Computed values

monoclinic scandium(III) sulfide in P2_1/m, no. 11 / DFT-PBEsol (remark: without LO-TO splitting) / highest-frequency Γ mode without LO–TO splitting: 379 cm^-1
tetragonal Ti2CuGe in P4/mmm, no. 123 / N12 (remark: without LO-TO splitting) / highest-frequency Γ mode without LO–TO splitting: 324 cm^-1
tetragonal Ta8Al in I4/mmm, no. 139, (001) biaxial strain, ε = -1% / DFT-r2SCAN (remark: without LO-TO splitting) / highest-frequency Γ mode without LO–TO splitting: 322 cm^-1
orthorhombic In4Ga2P3Sb3 in Pmm2, no. 25 / PET-MAD-S 1.6 (machine-learned potential) (remark: without LO-TO splitting) / highest-frequency Γ mode without LO–TO splitting: 322 cm^-1
GaAl3N4 in Amm2 / DFT-PBEsol (remark: without LO-TO splitting) / highest-frequency Γ mode without LO–TO splitting: 714 cm^-1
Pb3S2Se in Immm / PET-OMAD-S (machine-learned potential) (remark: without LO-TO splitting) / highest-frequency Γ mode without LO–TO splitting: 192 cm^-1
Bi2Sb2SeSTe4 in P2/m / DFT (LDA) (remark: without LO-TO splitting) / highest-frequency Γ mode without LO–TO splitting: 183 cm^-1
tetragonal ordered PbS0.5Se0.5 in I4_1/amd, no. 141, external pressure of 1 GPa / DFT-HSE06 (remark: without LO-TO splitting) / highest-frequency Γ mode without LO–TO splitting: 180 cm^-1
monoclinic ordered Sc0.5In0.25Ga0.25N in Pm, no. 6, keeping the Sc2InAlN4 lattice / DFT-r2SCAN (remark: without LO-TO splitting) / highest-frequency Γ mode without LO–TO splitting: 671 cm^-1
tetragonal ordered NaBa0.5Sr0.5Sb in P-4m2, no. 115 / DFT-r2SCAN (remark: without LO-TO splitting) / highest-frequency Γ mode without LO–TO splitting: 161 cm^-1
CdRh2In in Fm-3m / DFT-HSE06 (remark: without LO-TO splitting) / highest-frequency Γ mode without LO–TO splitting: 190 cm^-1
WMoO6 in R3m, at 4 GPa / DFT-PBEsol (remark: without LO-TO splitting) / highest-frequency Γ mode without LO–TO splitting: 1068 cm^-1
orthorhombic ordered Ge0.5Si4.5C in Pmm2, no. 25, +1.6% strain applied along the [100] axis / PET-MAD-S 1.6 (machine-learned potential) (remark: without LO-TO splitting) / highest-frequency Γ mode without LO–TO splitting: 652 cm^-1
orthorhombic La4Au2Zn3Ag3 in Fmm2, no. 42 / DFT-PBEsol (remark: without LO-TO splitting) / highest-frequency Γ mode without LO–TO splitting: 177 cm^-1
LuSc2In2N5 in Imm2 / PET-OMat-S (machine-learned potential) (remark: without LO-TO splitting) / highest-frequency Γ mode without LO–TO splitting: 577 cm^-1
hexagonal TiWS2Te2 in P-6m2, no. 187, +2% strain applied along the [11-20] axis / optPBE-vdW (remark: without LO-TO splitting) / highest-frequency Γ mode without LO–TO splitting: 348 cm^-1